Computed values

r²SCAN gives MgS2Zn (P-4m2) an average Mg vibrational frequency ωav of 269 cm⁻¹, an average Zn vibrational frequency ωav of 144 cm⁻¹ and an average S vibrational frequency ωav of 256 cm⁻¹.

r2SCAN+rVV10 gives Al(OH)2Br·2H2O (C2/c) an average Al vibrational frequency ωav of 430 cm⁻¹, an average O vibrational frequency ωav of 469 cm⁻¹, an average H vibrational frequency ωav of 1633 cm⁻¹ and an average Br vibrational frequency ωav of 78 cm⁻¹.

r²SCAN predicts that BaSr4O5 (C2/m) has an average Ba vibrational frequency ωav of 105 cm⁻¹, an average Sr vibrational frequency ωav of 140 cm⁻¹ and an average O vibrational frequency ωav of 284 cm⁻¹.

r²SCAN gives Ca2FN (Fd-3m) an average Ca vibrational frequency ωav of 224 cm⁻¹, an average N vibrational frequency ωav of 407 cm⁻¹ and an average F vibrational frequency ωav of 180 cm⁻¹.

r2SCAN+rVV10 gives HfS2 (R-3m) an average Hf vibrational frequency ωav of 111 cm⁻¹ and an average S vibrational frequency ωav of 264 cm⁻¹.

r²SCAN gives BaMgO2 (P3_121) an average Ba vibrational frequency ωav of 101 cm⁻¹, an average Mg vibrational frequency ωav of 374 cm⁻¹ and an average O vibrational frequency ωav of 353 cm⁻¹.

r²SCAN gives Cr3InMn2Se8 (R-3m) an average Mn vibrational frequency ωav of 163 cm⁻¹, an average In vibrational frequency ωav of 118 cm⁻¹, an average Cr vibrational frequency ωav of 217 cm⁻¹ and an average Se vibrational frequency ωav of 151 cm⁻¹.

r2SCAN+rVV10 gives Ca5GeSe6 (C2/m) an average Ca vibrational frequency ωav of 179 cm⁻¹, an average Ge vibrational frequency ωav of 85 cm⁻¹ and an average Se vibrational frequency ωav of 126 cm⁻¹.